LDA run on K₂Pb₃P (space group R3̄m) finished: maximum phonon frequency at Γ (simulation cell) = 133.6 cm^-1
PET-MAD-S 1.6 (machine-learned potential) run on Au4PbSiP4 (space group Amm2) finished: maximum phonon frequency at Γ (simulation cell) = 508.1 cm^-1
PBEsol run on Y4S3O3 (space group Pnc2) finished: maximum phonon frequency at Γ (simulation cell) = 521.9 cm^-1, alloy formation enthalpy from the Pbcn parent compounds Y₂O₃ and Y₂S₃ = 143.7 meV atom⁻¹
rigid-ion Morse (force field) run on TiSnSi₂O₈ (space group P3m1) finished: maximum phonon frequency at Γ (simulation cell) = 1068 cm^-1
PET-OMat-S (machine-learned potential) run on rocksalt calcium telluride finished: maximum phonon frequency at Γ (simulation cell) = 160.1 cm^-1
PBE run on Cd₄Te₃S (space group P4̄3m) finished: maximum phonon frequency at Γ (simulation cell) = 221.0 cm^-1, alloy formation enthalpy from the F4̄3m parent compounds CdTe and CdS = 26.12 meV atom⁻¹
rigid-ion Morse (force field) run on Zn₄Sn₃GeO₁₂ (space group Cm) finished: maximum phonon frequency at Γ (simulation cell) = 987.4 cm^-1
PBEsol run on B2AsN (space group Cm) finished: maximum phonon frequency at Γ (simulation cell) = 1034 cm^-1, alloy formation enthalpy from the P63mc parent compounds BAs and BN = 496.1 meV atom⁻¹
PBEsol run on In2GaAlAs4 (space group Pmm2) finished: maximum phonon frequency at Γ (simulation cell) = 337.6 cm^-1
PET-OMat-S+D3(BJ) (machine-learned potential) run on CaCdSbI (space group Pmm2) finished: maximum phonon frequency at Γ (simulation cell) = 210.6 cm^-1
revPBE run on zincblende SiGe finished: maximum phonon frequency at Γ (simulation cell) = 398.6 cm^-1
PBEsol run on Na3Cl2Br (space group C2/m) finished: maximum phonon frequency at Γ (simulation cell) = 215.4 cm^-1
PBEsol run on zincblende zinc sulfide (space group F4̄3m) finished: maximum phonon frequency at Γ (simulation cell) = 322.9 cm^-1
PBE run on BiSb3S6, sheet finished: maximum phonon frequency at Γ (simulation cell) = 337.3 cm^-1, mixing enthalpy ΔH_mix with respect to Sb₂S₃ and Bi₂S₃ in the same 2D structure = -0.873 meV atom⁻¹
SevenNet-0+D3(BJ) (machine-learned potential) run on K₈Sn₃SiO₁₂ (space group Pm) finished: maximum phonon frequency at Γ (simulation cell) = 882.7 cm^-1
PBEsol run on BaSrZr₂O₆ (space group Imm2) finished: maximum phonon frequency at Γ (simulation cell) = 784.3 cm^-1